Calculated properties

Task: estimate the PET-OMAD-S (machine-learned potential) result for an iodine-on-tellurium substitution in HfSTe (space group No. 164) (substituted fraction x = 1/8) (remark: doubtful: it includes the strain energy of another functional's geometry).
Answer: energy of substitution -0.29 eV

Q: What does PBEsol give for a sulfur-on-phosphorus substitution in Y<sub>6</sub>SbP<sub>2</sub>Se<sub>3</sub> (space group No. 2) (substituted fraction x = 1/6)?
A: The energy of substitution is -0.61 eV.

Task: estimate the MACE-MPA-0 (machine-learned potential) result for a nickel-on-niobium substitution (7-fold site) in Nb<sub>5</sub>Te<sub>4</sub> (space group No. 87) (substituted fraction x = 1/15).
Answer: energy of substitution 0.34 eV

Q: What does r2SCAN give for Fe substituting for Nb in NbMoSe2Te2 (space group P-6m2) (1 in 4) (remark: doubtful: it includes the strain energy of another functional's geometry)?
A: The energy of substitution is 2.60 eV.

Q: What does r2SCAN give for a phosphorus-on-oxygen substitution in modified-fluorite RuO<sub>2</sub> (substituted fraction x = 1/32)?
A: The energy of substitution is 2.73 eV.

Q: What does HSE06 give for a barium-on-strontium substitution in Sr<sub>2</sub>CuO<sub>3</sub> (space group No. 71) (substituted fraction x = 1/10)?
A: The energy of substitution is 0.52 eV.

Task: estimate the PET-MAD-S 1.6 (machine-learned potential) result for a calcium-on-magnesium substitution (4-fold site) in β′-Mg<sub>9</sub>Si<sub>5</sub> (substituted fraction x = 1/18).
Answer: energy of substitution -0.69 eV

Task: estimate the BEEF-vdW result for Cd substituting for Bi in Ca5Bi3 (space group P63/mcm) (1 in 12) (remark: doubtful: it includes the strain energy of another functional's geometry).
Answer: energy of substitution 1.59 eV